Computed values

transition-state theory with Eckart tunneling on ωB97M-V//ωB97X-D3(BJ) predicts that the gas-phase ligand exchange IrCl3 + SiH2Cl2 → IrHCl2 + SiHCl3 (remark: not checked against measurements; overstated, as the saddle lies below the reactants; strong spin-orbit coupling is left out) has a log10 of the per-collision reaction probability at 100 °C in the high-pressure limit of 0.0, a log10 of the per-collision reaction probability at 200 °C in the high-pressure limit of -0.1, a log10 of the per-collision reaction probability at 300 °C in the high-pressure limit of -0.7 and a log10 of the per-collision reaction probability at 400 °C in the high-pressure limit of -1.4.